Relaxed structures from a DFT study of interstitial Ag in Zn2SnO4 (P4122)

They can include metastable forms and reference structures, such as a clean host or a free molecule. Learned potentials proposed many of the starting structures, and made any amorphous part.

A periodic cell (AgO64Sn16Zn32, charge +2, atomic moments summing to 0.9 μB), relaxed in r2SCAN with forces of up to 0.14 eV/Å left:
113
Lattice="6.133 6.133 -8.6148 6.133 -6.133 -8.6148 -6.133 6.133 -8.6148" pbc="T T T"
Zn 4.661 6.125 -23.739
O 6.084 4.609 -23.632
O 4.554 3.244 -21.628
O 4.578 6.11 -21.615
O 7.675 3.218 -21.476
Zn 6.123 4.794 -21.549
O 2.917 4.589 -19.484
O 6.187 4.606 -19.477
O 2.885 1.614 -19.357
O 6.163 1.577 -19.37
Sn 7.524 3.071 -19.394
O 9.021 1.589 -19.328
O 2.965 7.768 -19.304
Zn 4.564 4.639 -18.336
O 1.54 0.091 -17.304
O 4.538 0.09 -17.251
Zn 6.1 1.398 -17.277
Sn 9.138 1.416 -17.251
Sn 3.04 1.466 -17.31
O 7.672 2.938 -17.332
O 1.547 2.955 -17.343
O 1.597 6.228 -17.266
O 1.605 9.116 -17.311
O 10.637 0.044 -17.214
O 4.54 2.963 -17.231
O 4.573 6.236 -17.192
Zn 0.068 7.566 -17.155
Sn 3.082 7.616 -17.235
Zn 1.534 4.6 -16.184
Zn 7.682 4.579 -16.167
Zn 4.742 0.007 -15.208
O -0.192 1.558 -15.239
O 3.171 1.616 -15.249
O 5.998 1.588 -15.152
O 9.263 1.602 -15.183
Sn 4.695 3.16 -15.196
O 3.208 7.77 -15.164
Sn -1.512 3.087 -15.1
O -0.099 4.568 -15.055
O 6.077 4.625 -15.063
Zn 4.772 6.19 -15.102
O -0.078 7.705 -15.132
Sn -1.422 9.24 -15.072
O 9.324 -1.563 -15.005
O 3.238 -1.503 -14.993
O 6.058 -1.505 -15.018
O 3.18 4.612 -15.046
Zn -1.375 6.156 -15.037
Zn 1.381 1.475 -14.273
Zn 7.619 1.585 -14.001
Zn 1.559 7.702 -14.026
O 4.608 3.366 -13.124
O 4.564 -2.918 -13.026
Zn 6.177 -1.388 -12.962
O -1.58 3.235 -13.037
Zn -0.04 4.769 -12.951
Sn 3.065 4.791 -12.975
O -1.582 6.092 -12.975
O 4.567 6.136 -13.012
Sn 3.053 -1.507 -12.936
Sn 9.206 -1.395 -12.938
O 1.651 0.007 -12.913
O 7.698 -0.033 -12.874
O 1.676 3.134 -12.869
O 7.707 3.233 -12.853
Zn 6.129 4.78 -12.947
O 1.519 6.076 -12.911
O 7.699 -2.883 -12.848
O 4.581 -0.119 -12.768
Ag 3.384 1.667 -12.798
Zn -1.55 1.595 -11.865
Zn -1.59 7.722 -11.872
Zn 4.549 7.711 -11.853
O 2.901 -1.579 -10.864
Zn 4.721 0.602 -10.888
O -3.213 4.597 -10.872
O 0.047 4.575 -10.887
O 2.916 4.559 -10.901
Sn 7.533 -3.024 -10.781
O 6.158 -1.503 -10.823
Zn 7.643 0.025 -10.755
Sn 7.578 3.107 -10.778
O 6.18 4.58 -10.84
Zn 1.349 6.148 -10.804
O 6.164 -4.528 -10.742
Zn 1.341 0.004 -10.698
O 0.068 1.595 -10.732
Sn 1.421 3.103 -10.743
O 2.864 1.528 -10.561
O 6.313 1.554 -10.619
Zn 4.538 -1.712 -9.676
Zn -1.57 4.593 -9.736
Zn 4.561 4.554 -9.721
O 4.554 0.114 -8.813
Zn 6.071 -4.778 -8.692
O 1.555 2.976 -8.679
O 1.505 6.193 -8.707
O 1.535 0.082 -8.619
Zn -0.014 1.42 -8.623
O 4.5 -3.243 -8.543
Sn 3.006 1.467 -8.515
O 4.533 2.932 -8.511
O -1.561 2.974 -8.543
Zn -4.57 4.614 -7.557
Zn 1.545 4.62 -7.539
O -0.043 1.616 -6.524
O 3.233 1.569 -6.493
Sn -1.417 3.099 -6.484
O 3.204 -1.513 -6.409
Zn 1.536 1.583 -5.357
Sn 3.047 -1.406 -4.321
O 1.541 -0.044 -4.268
Zn 1.346 0.022 -2.18

A periodic cell (AgO64Sn16Zn32, charge +1), relaxed in r2SCAN with forces of up to 0.16 eV/Å left:
113
Lattice="6.133 6.133 -8.6148 6.133 -6.133 -8.6148 -6.133 6.133 -8.6148" pbc="T T T"
Zn 4.725 6.126 -23.693
O 6.05 4.584 -23.629
O 4.513 3.205 -21.601
O 4.525 6.104 -21.585
O 7.625 3.174 -21.504
Zn 6.08 4.778 -21.527
O 6.094 4.539 -19.452
O 2.956 4.554 -19.459
Sn 7.484 3.037 -19.413
O 6.163 1.518 -19.314
O 2.953 1.55 -19.268
O 9.034 1.586 -19.303
O 2.943 7.72 -19.275
Zn 4.557 4.587 -18.268
O 1.563 0.076 -17.257
O 7.698 0.076 -17.263
O 1.602 2.948 -17.28
O 7.687 2.933 -17.325
O 1.585 9.075 -17.303
O 10.67 0.073 -17.165
Zn -0.012 1.349 -17.198
Sn 3.07 1.441 -17.187
Zn 6.135 1.377 -17.209
Sn 9.183 1.469 -17.229
O 1.576 6.219 -17.231
Zn 0.039 7.641 -17.165
Sn 3.089 7.594 -17.201
O 4.564 0.07 -17.141
O 4.558 2.936 -17.121
O 4.576 6.21 -17.15
Zn 1.749 4.591 -16.108
Zn 1.522 10.717 -16.149
O -0.097 4.542 -15.297
Zn 4.754 0.016 -15.062
O -0.068 1.549 -15.085
O 3.22 1.62 -15.126
O 6.077 1.569 -15.102
O 9.302 1.565 -15.134
Sn 4.744 3.092 -15.066
O -0.068 7.734 -15.085
O 3.22 7.724 -15.136
O 9.317 -1.56 -14.968
O 6.069 -1.546 -15.011
Sn -1.464 3.01 -14.993
O 3.277 4.596 -14.953
O 6.117 4.59 -15.006
Zn -1.371 6.179 -14.966
Zn 4.795 6.156 -15.047
Sn -1.452 9.222 -15.04
Zn 7.678 1.549 -13.966
Zn 1.56 1.593 -13.989
Zn 1.561 7.682 -14.002
O 4.543 -2.868 -12.986
Sn 2.954 -1.451 -13.006
O 4.517 -0.051 -12.982
O -1.529 3.244 -12.961
O 4.579 3.275 -13.005
O -1.55 6.058 -12.951
Zn 6.118 -1.38 -12.929
Sn 9.184 -1.42 -12.908
O 1.505 -0.032 -12.911
Sn -3.078 4.707 -12.903
Sn 3.073 4.741 -12.894
Zn 6.138 4.805 -12.903
O 1.53 6.058 -12.887
O 4.568 6.118 -12.943
O 7.672 -2.898 -12.81
O 7.66 -0.068 -12.828
O 7.728 3.205 -12.817
O 1.566 3.25 -12.832
Zn -0.011 4.755 -12.818
Zn 4.607 1.694 -11.903
Zn -1.546 1.559 -11.818
Zn -1.562 7.7 -11.834
O 2.648 -1.575 -10.985
Sn 7.64 -3.106 -10.756
Zn 1.281 -0.029 -10.769
Sn 7.579 3.08 -10.756
O -3.201 4.568 -10.834
O 0.064 4.572 -10.769
O 2.922 4.582 -10.837
O 6.193 4.571 -10.805
O 6.207 -4.549 -10.688
Zn 7.607 0.03 -10.745
O 0.068 1.571 -10.698
O 2.959 1.645 -10.655
O 6.205 1.577 -10.7
Sn 1.443 3.074 -10.748
Zn 1.396 6.132 -10.734
O 6.357 -1.567 -10.594
Ag 4.396 -0.458 -10.564
Zn -1.564 4.593 -9.655
Zn 4.567 4.6 -9.677
Zn 5.57 -1.612 -8.744
O 1.597 0.081 -8.664
O 1.562 2.95 -8.677
Zn 0.014 1.391 -8.592
Sn 3.053 1.494 -8.557
O -1.564 2.94 -8.514
O 4.545 2.975 -8.495
O 4.588 -3.268 -8.446
O 4.636 0.182 -8.392
Zn 1.594 -1.557 -7.555
Zn 1.556 4.596 -7.527
O -0.053 1.589 -6.494
O 3.183 1.609 -6.493
Sn -1.429 3.083 -6.446
O -2.942 4.56 -6.419
O 3.218 -1.589 -6.343
Zn 1.543 1.584 -5.351
O 1.576 -0.035 -4.221
Zn -1.559 1.615 -3.193
Zn 1.369 0.001 -2.116

A periodic cell (AgO64Sn16Zn32, charge +1), relaxed in r2SCAN with forces of up to 0.23 eV/Å left:
113
Lattice="6.133 6.133 -8.6148 6.133 -6.133 -8.6148 -6.133 6.133 -8.6148" pbc="T T T"
Zn 4.764 6.135 -23.725
O 6.059 4.583 -23.617
O 4.549 3.22 -21.625
Zn 6.211 4.703 -21.599
O 7.739 3.157 -21.436
O 4.555 6.06 -21.342
O 2.891 4.622 -19.53
O 6.311 4.606 -19.522
Sn 7.575 3.04 -19.354
O 6.202 1.546 -19.315
O 9.067 1.552 -19.273
Zn 4.727 5.658 -19.332
O 2.913 7.782 -19.316
O 2.943 1.558 -19.244
O 4.592 6.466 -17.49
O 1.514 0.028 -17.254
O 7.716 0.037 -17.264
O 1.628 2.908 -17.267
O 7.72 2.915 -17.289
Ag 4.044 4.469 -17.337
O 1.609 6.215 -17.26
O 1.536 9.106 -17.314
O 10.699 0.065 -17.176
Sn 3.055 1.312 -17.154
Zn 6.145 1.258 -17.189
Zn -0.008 1.395 -17.216
Sn 9.197 1.434 -17.207
Zn 0.001 7.497 -17.226
Sn 3.024 7.692 -17.222
O 4.55 -0.071 -17.101
O 4.652 2.553 -16.977
Zn 7.65 4.568 -16.151
Zn 1.538 4.578 -16.119
O 3.238 7.643 -15.159
O 3.182 1.489 -15.064
O -0.084 1.564 -15.084
O 9.371 1.555 -15.123
Sn -1.443 3.089 -15.082
Zn -1.374 6.145 -15.065
O -0.038 7.703 -15.127
Sn -1.424 9.187 -15.071
O 9.372 -1.541 -15.005
Zn 4.779 -0.069 -15.028
O 6.117 1.464 -15.017
O 6.018 4.531 -15.014
O -0.066 4.581 -15.015
Zn 4.744 6.124 -14.963
Sn 4.729 2.922 -14.937
O 3.22 4.495 -14.938
Zn 1.538 1.54 -13.956
Zn 1.575 7.662 -13.979
Zn 7.736 1.557 -13.948
O 4.576 -2.967 -12.985
Sn 9.151 -1.461 -12.973
O -1.576 3.296 -13.028
O -1.577 6.111 -12.975
Sn 3.086 -1.485 -12.893
Zn 6.133 -1.415 -12.87
O 1.604 -0.09 -12.868
O 4.578 -0.11 -12.929
O 7.688 -0.073 -12.869
O 4.563 3.177 -12.917
Sn 3.066 4.672 -12.882
Zn -0.004 4.791 -12.913
Zn 6.129 4.762 -12.91
O 1.577 6.054 -12.854
O 4.557 6.056 -12.92
O 7.709 -2.961 -12.816
O 1.572 3.195 -12.816
O 7.708 3.233 -12.843
Zn -1.586 1.792 -11.866
Zn 4.585 1.502 -11.81
Zn -1.557 7.716 -11.809
O -3.22 4.579 -10.859
O 2.966 -1.615 -10.826
O 6.221 -1.586 -10.778
Zn 1.511 0.002 -10.772
Zn 7.505 0.006 -10.768
O 0.056 1.549 -10.765
Sn 1.428 3.059 -10.759
Sn 7.537 3.098 -10.782
O 2.917 4.54 -10.822
O 0.055 4.555 -10.821
O 6.172 4.589 -10.819
Zn 1.384 6.124 -10.759
O 6.212 -4.556 -10.679
Sn 7.612 -3.077 -10.728
O 2.931 1.566 -10.666
O 6.202 1.563 -10.694
Zn 4.598 -1.572 -9.671
Zn -1.567 4.563 -9.709
Zn 4.567 4.577 -9.675
O 1.562 0.069 -8.656
O 1.571 2.924 -8.69
Sn 3.072 1.432 -8.595
Zn 0.055 1.463 -8.576
O 4.565 -3.215 -8.516
O 4.572 0.059 -8.549
O 4.554 2.924 -8.519
O -1.587 2.984 -8.49
Zn -4.572 4.572 -7.5
Zn 1.553 4.568 -7.526
O -0.075 1.516 -6.509
O 3.199 1.593 -6.532
O 3.186 -1.561 -6.383
Sn -1.424 3.044 -6.43
O -0.025 4.511 -6.358
O -2.936 4.5 -6.343
Zn 1.549 1.562 -5.38
Sn 3.045 -1.383 -4.316
O 1.536 -0.038 -4.25
Zn -1.543 1.549 -3.181
Zn 1.369 0.011 -2.143

A periodic cell (AgO64Sn16Zn32, charge +1), relaxed in r2SCAN with forces of up to 0.15 eV/Å left:
113
Lattice="6.133 6.133 -8.6148 6.133 -6.133 -8.6148 -6.133 6.133 -8.6148" pbc="T T T"
Zn 4.745 6.117 -23.708
O 4.559 3.202 -21.644
Zn 6.153 4.757 -21.598
O 4.568 6.058 -21.608
O 7.724 3.181 -21.502
Zn 4.566 7.652 -20.448
O 2.961 4.538 -19.496
O 6.259 4.565 -19.529
Sn 7.586 3.03 -19.436
O 2.933 1.549 -19.312
O 6.186 1.565 -19.328
O 9.067 1.566 -19.295
O 2.919 7.76 -19.322
Zn 4.703 4.549 -18.47
O 7.683 2.921 -17.351
O 1.745 2.984 -17.4
O 1.673 6.26 -17.414
O 7.688 0.046 -17.289
O 1.549 0.108 -17.252
Sn 3.097 7.678 -17.269
O 1.557 9.085 -17.307
O 4.589 0.067 -17.186
O 10.672 0.057 -17.172
Sn 3.096 1.42 -17.24
Zn 6.146 1.383 -17.238
Sn 9.173 1.43 -17.218
O 4.457 6.102 -17.196
O 4.521 3.015 -17.128
Zn 2.751 4.68 -16.784
Ag 0.278 4.616 -16.734
Zn 7.66 4.557 -16.167
O 3.224 1.582 -15.171
O -0.084 7.663 -15.161
O 3.216 7.709 -15.195
Zn 4.76 -0.016 -15.086
O 6.086 1.541 -15.144
O 9.277 1.526 -15.142
O -0.102 1.591 -15.14
Sn -1.439 9.188 -15.094
O -0.068 10.692 -15.051
Sn -1.561 3.019 -14.96
Sn 4.744 3.037 -15.021
O 3.304 4.56 -14.96
O 6.081 4.562 -15
Zn 4.783 6.139 -15.016
Zn -1.504 6.158 -14.976
O -0.316 4.57 -14.714
Zn 1.546 1.59 -14.038
Zn 7.664 1.568 -13.962
Zn 1.551 7.652 -14.037
O 4.56 -2.932 -13.012
Sn 3.056 -1.44 -12.977
Sn 9.203 -1.444 -12.959
O 4.564 -0.069 -12.983
O 4.538 3.199 -12.974
O 7.709 -2.933 -12.873
Zn 6.121 -1.381 -12.926
O 1.574 -0.053 -12.925
O 7.697 -0.075 -12.877
O -1.722 3.153 -12.913
Sn 3.026 4.686 -12.911
Zn 6.094 4.762 -12.885
O -1.66 6.089 -12.893
O 1.551 6.079 -12.851
O 4.533 6.069 -12.947
O 1.566 3.188 -12.827
O 7.63 3.211 -12.812
Zn -0.068 4.795 -12.806
Zn 4.556 1.548 -11.843
Zn -1.565 7.715 -11.839
Zn 4.571 7.687 -11.836
O 2.903 -1.585 -10.912
Sn 7.59 -3.101 -10.836
O 6.21 -1.579 -10.814
Zn 1.41 0.009 -10.819
Zn 7.521 0.042 -10.848
Sn 1.414 3.048 -10.77
Sn 7.52 3.083 -10.758
O 2.899 4.544 -10.841
O -3.258 4.574 -10.806
O 0.047 4.554 -10.8
O 6.156 4.584 -10.788
Zn 1.384 6.118 -10.755
O 6.176 -4.547 -10.67
O 0.045 1.532 -10.695
O 2.909 1.558 -10.692
O 6.169 1.562 -10.701
Zn 4.472 -1.581 -9.788
Zn -1.578 4.586 -9.706
Zn 4.533 4.571 -9.681
O 1.544 0.038 -8.69
O 1.563 2.91 -8.703
Zn 6.089 -4.757 -8.596
O 4.527 0.049 -8.594
Zn -0.004 1.336 -8.618
Sn 3.04 1.426 -8.62
Zn 6.105 1.409 -8.625
O 4.493 -3.199 -8.485
O -1.529 2.934 -8.539
O 4.532 2.914 -8.538
Zn 1.549 4.559 -7.552
Zn -4.58 4.6 -7.547
O -0.059 1.543 -6.538
O 3.19 1.559 -6.547
Sn -1.419 3.058 -6.458
O -2.913 4.55 -6.418
O 3.199 4.537 -6.4
O -0.056 4.557 -6.407
O 3.09 -1.602 -6.331
Zn 1.555 1.53 -5.384
Sn 2.998 -1.435 -4.265
O 1.509 -0.046 -4.216
Zn 1.352 0 -2.117

A periodic cell (AgO160Sn40Zn80, charge +1), relaxed in r2SCAN with forces of up to 0.13 eV/Å left:
281
Lattice="6.133 12.266 -8.6148 6.133 12.266 8.6148 12.266 -6.133 -8.6148" pbc="T T T"
Zn 17.033 6.15 -15.084
O 18.34 7.715 -15.124
O 16.826 3.304 -13.045
O 16.825 6.112 -12.986
O 16.819 9.35 -12.998
Sn 15.307 4.761 -12.949
O 13.805 6.111 -12.873
Zn 18.389 10.895 -12.9
O 13.843 9.35 -12.835
O 19.967 9.341 -12.823
Zn 16.838 7.714 -11.836
O 15.189 4.582 -10.875
Zn 13.606 0.016 -10.797
Sn 13.686 3.1 -10.794
O 12.315 4.592 -10.837
Zn 13.646 6.155 -10.764
Sn 13.7 9.206 -10.765
Sn 19.824 9.199 -10.758
O 12.33 10.703 -10.825
O 15.192 10.695 -10.849
O 18.455 10.703 -10.808
Zn 19.774 12.265 -10.76
O 12.333 1.581 -10.724
O 15.203 1.636 -10.693
O 12.322 7.71 -10.711
O 15.194 7.722 -10.68
O 18.454 7.697 -10.704
O 18.461 13.829 -10.706
O 21.328 13.836 -10.678
Zn 10.701 4.577 -9.699
Zn 16.825 4.629 -9.692
Zn 10.717 10.644 -9.702
Zn 16.832 10.72 -9.688
O 13.874 0.095 -8.66
O 13.812 2.987 -8.71
O 13.838 6.207 -8.67
O 7.709 9.041 -8.687
O 13.842 9.069 -8.693
O 7.661 12.288 -8.659
O 13.848 12.307 -8.655
O 19.966 12.328 -8.657
O 19.984 15.189 -8.687
Zn 12.258 -4.75 -8.608
O 10.71 0.057 -8.562
Zn 12.26 1.376 -8.625
Sn 15.305 1.566 -8.603
O 10.704 6.177 -8.556
Sn 9.204 7.547 -8.612
Zn 12.264 7.509 -8.611
Zn 18.394 7.522 -8.606
Sn 15.331 7.587 -8.606
Zn 12.277 13.531 -8.583
Zn 18.397 13.644 -8.609
Sn 15.337 13.7 -8.599
Sn 21.464 13.695 -8.61
O 10.698 2.923 -8.541
O 16.812 3.024 -8.497
O 16.829 6.216 -8.546
O 10.695 9.026 -8.52
O 16.82 9.076 -8.521
O 10.685 12.19 -8.515
O 16.835 12.326 -8.547
O 16.829 15.192 -8.523
Zn 13.76 -1.541 -7.499
Zn 7.71 4.568 -7.537
Zn 13.829 4.62 -7.519
Zn 7.707 10.674 -7.523
Zn 13.834 10.695 -7.511
Zn 19.942 10.71 -7.549
Zn 19.942 16.842 -7.547
O 9.33 -4.552 -6.538
Sn 10.818 -3.065 -6.45
Zn 10.879 0.008 -6.453
O 9.357 1.573 -6.549
O 12.229 1.56 -6.528
O 15.497 1.563 -6.54
Sn 10.857 3.061 -6.473
Zn 10.892 6.126 -6.457
O 6.054 7.701 -6.481
O 9.344 7.695 -6.543
O 12.214 7.682 -6.506
O 15.473 7.718 -6.535
O 18.339 7.702 -6.511
Sn 4.701 9.23 -6.49
Sn 16.97 9.205 -6.451
O 9.316 13.776 -6.473
O 15.483 13.843 -6.529
O 18.336 13.846 -6.515
O 21.634 13.838 -6.524
Sn 16.961 15.341 -6.456
Zn 17.011 18.405 -6.456
O 9.331 -1.576 -6.374
O 12.186 -1.559 -6.388
O 9.353 4.536 -6.382
O 6.067 4.589 -6.403
O 12.217 4.568 -6.4
O 15.47 4.56 -6.359
Zn 17.021 6.143 -6.45
Sn 10.838 9.177 -6.448
O 6.08 10.714 -6.413
O 9.337 10.657 -6.357
O 12.224 10.661 -6.377
O 15.478 10.69 -6.357
O 18.348 10.701 -6.397
Zn 10.91 12.216 -6.427
Zn 17.028 12.272 -6.448
O 12.248 13.749 -6.402
Sn 10.866 15.227 -6.36
O 12.167 16.816 -6.417
O 15.458 16.823 -6.374
O 18.333 16.844 -6.405
O 21.597 16.842 -6.399
Zn 7.709 1.547 -5.393
Zn 13.828 1.555 -5.373
Zn 7.707 7.688 -5.394
Zn 13.828 7.687 -5.377
Zn 7.672 13.82 -5.355
Zn 19.947 13.858 -5.404
Zn 19.942 19.992 -5.392
Zn 13.871 13.802 -5.331
O 10.698 -0.054 -4.357
O 4.544 3.232 -4.396
O 10.718 3.189 -4.4
O 16.825 3.204 -4.373
Zn 6.219 4.716 -4.378
O 10.722 6.062 -4.354
O 10.683 9.324 -4.378
O 16.829 9.336 -4.378
O 16.817 15.482 -4.386
O 16.813 18.352 -4.364
Zn 6.128 -1.363 -4.3
Sn 9.196 -1.425 -4.303
O 7.7 -0.055 -4.255
O 13.833 -0.063 -4.252
Sn 9.238 4.674 -4.313
Zn 12.285 4.745 -4.305
Sn 15.338 4.704 -4.291
O 7.752 6.069 -4.283
O 16.838 6.076 -4.349
Sn 9.194 10.82 -4.295
Sn 15.339 10.821 -4.286
Zn 6.128 10.932 -4.311
Zn 12.276 10.873 -4.291
Zn 18.383 10.892 -4.296
O 10.7 12.178 -4.325
O 16.829 12.207 -4.347
O 19.942 12.229 -4.305
O 10.689 15.459 -4.327
Sn 9.194 16.957 -4.288
Zn 12.266 17.021 -4.29
Sn 15.321 16.969 -4.304
Zn 18.381 17.048 -4.313
O 10.696 18.332 -4.338
O 13.819 18.338 -4.251
O 7.748 3.182 -4.224
O 13.858 3.199 -4.215
O 13.839 6.074 -4.241
O 7.7 9.328 -4.221
O 13.85 9.326 -4.207
O 19.963 9.322 -4.229
O 7.696 12.199 -4.227
O 13.843 12.187 -4.215
O 13.838 15.475 -4.213
O 19.984 15.5 -4.241
O 4.569 6.069 -4.111
Zn 4.534 7.934 -3.288
Zn 4.575 1.578 -3.203
Zn 10.714 1.556 -3.224
Zn 10.727 7.684 -3.238
Zn 16.839 7.691 -3.219
Zn 10.703 13.789 -3.196
Zn 16.834 13.832 -3.236
Zn 10.708 19.955 -3.211
Zn 16.844 19.965 -3.232
O 6.325 4.621 -2.304
O 2.834 4.651 -2.321
Zn 7.519 0.002 -2.156
O 9.109 4.53 -2.24
O 12.339 4.56 -2.201
O 15.194 4.552 -2.227
Zn 7.696 6.138 -2.175
Sn 7.553 9.195 -2.166
O 6.174 10.684 -2.209
O 9.046 10.676 -2.223
O 12.323 10.692 -2.192
O 15.193 10.676 -2.218
O 18.45 10.69 -2.194
O 9.051 16.822 -2.223
O 12.326 16.833 -2.195
O 15.187 16.826 -2.233
O 6.205 1.564 -2.102
O 9.071 1.566 -2.058
Sn 7.58 3.053 -2.14
Sn 13.705 3.057 -2.145
Zn 13.642 6.133 -2.146
O 6.168 7.667 -2.142
O 9.064 7.717 -2.063
O 12.321 7.695 -2.086
O 15.194 7.707 -2.06
O 18.459 7.694 -2.086
Sn 13.696 9.194 -2.141
Sn 19.831 9.189 -2.148
Zn 7.502 12.258 -2.138
Zn 13.642 12.256 -2.138
O 9.051 13.84 -2.054
O 12.328 13.827 -2.082
O 15.196 13.85 -2.067
Sn 13.696 15.333 -2.143
Zn 13.643 18.396 -2.147
O 12.329 19.96 -2.095
O 15.195 19.972 -2.067
Sn 13.7 21.459 -2.145
O 2.934 1.584 -2.03
Zn 4.841 5.774 -2.02
Zn 10.737 4.566 -1.06
Zn 16.838 4.585 -1.083
Zn 10.701 10.716 -1.078
Zn 16.832 10.699 -1.068
Zn 10.705 16.842 -1.08
Ag 3.771 4.418 -0.258
O 1.607 2.912 -0.064
O 7.728 2.927 -0.079
O 7.706 6.212 -0.056
O 13.828 6.194 -0.051
O 4.616 6.433 -0.118
O 7.7 9.069 -0.089
O 13.842 9.057 -0.072
O 7.711 15.195 -0.073
O 13.849 15.192 -0.073
Zn 12.269 7.512 0.01
Sn 9.215 7.576 0.017
Sn 15.329 7.563 0.008
O 7.696 12.331 -0.047
O 13.838 12.326 -0.045
Zn 12.271 13.638 0.008
Sn 9.201 13.702 0.01
Sn 15.339 13.697 -0.003
O 10.705 18.466 0.041
O 13.829 18.451 -0.04
Zn 12.274 19.771 0
Sn 3.066 1.317 0.056
O 10.702 6.194 0.059
O 16.831 6.193 0.057
Zn 6.206 7.615 0.068
O 10.679 9.072 0.089
O 16.823 9.058 0.094
O 10.698 12.329 0.064
O 10.687 15.202 0.093
O 10.691 21.326 0.074
O 4.669 2.59 0.234
Zn 7.671 4.571 1.068
Zn 7.696 10.732 1.094
Zn 13.818 10.706 1.078
O 6.069 7.703 2.129
O 9.33 7.726 2.079
O 12.194 7.708 2.101
O 12.214 13.843 2.105
O 9.337 13.86 2.079
Zn 10.898 18.413 2.122
Zn 4.767 6.143 2.21
Sn 4.706 9.222 2.183
Sn 10.829 9.212 2.16
O 6.086 10.711 2.23
O 9.337 10.701 2.248
O 12.204 10.708 2.215
Zn 10.893 12.276 2.167
Sn 10.836 15.332 2.154
O 9.369 16.876 2.221
O 3.221 4.52 2.257
Zn 7.686 13.811 3.228
Zn 7.702 7.699 3.26
O 10.687 9.35 4.229
Sn 9.2 10.843 4.322
Zn 6.138 10.895 4.326
O 10.694 12.224 4.264
Sn 9.152 16.965 4.258
O 7.712 9.344 4.401
O 7.7 12.214 4.378
O 6.193 10.693 6.415
O 9.058 10.682 6.389
Zn 7.503 12.26 6.467
